First-principles data

B2 ZrRu in Pm-3m was studied in LDA+SOC, where its density of states N(E) averaged over approximately E_F ± 0.2 eV equals 0.308 states/eV per atom and its mean carrier speed at the Fermi energy equals 6.263 10⁵ m/s.
Within r2SCAN, rhombohedral MoTi in R-3m (1.5 GPa) is found to have a density of states N(E) averaged over approximately E_F ± 0.2 eV of 1.130 states/eV per atom and a mean carrier speed at the Fermi energy of 4.318 10⁵ m/s.
Within r2SCAN, cubic NiVSi in F-43m is found to have a density of states N(E) averaged over approximately E_F ± 0.2 eV of 1.110 states/eV per atom, a mean carrier speed at the Fermi energy of 1.518 10⁵ m/s, a spin polarization around the Fermi energy of 95.80 % and a largest local spin magnetic moment μ_spin of 0.958 μB.
Within r2SCAN, tetragonal SnMn₂BaO₆ in P4/mmm (6 GPa) is found to have a density of states N(E) averaged over approximately E_F ± 0.2 eV of 0.210 states/eV per atom, a spin polarization around the Fermi energy of 92.53 % and a largest local spin magnetic moment μ_spin of 3.096 μB.
Within LDA (VWN), antiperovskite Fe3RhN in Pm-3m (+1% biaxial strain in the (001) plane) is found to have a density of states N(E) averaged over approximately E_F ± 0.2 eV of 1.101 states/eV per atom, a spin polarization around the Fermi energy of -23.29 % and a largest local spin magnetic moment μ_spin of 2.435 μB.
Within r2SCAN, simple cubic barium bismuth oxide is found to have a density of states N(E) averaged over approximately E_F ± 0.2 eV of 0.151 states/eV per atom.
orthorhombic Sn₂Ni₂Cu₃Ag in Amm2 was studied in LAK, where its density of states N(E) averaged over approximately E_F ± 0.2 eV equals 0.428 states/eV per atom.
Within PBE, orthorhombic GaRe₃ in Cmcm (6 GPa) is found to have a density of states N(E) averaged over approximately E_F ± 0.2 eV of 0.565 states/eV per atom.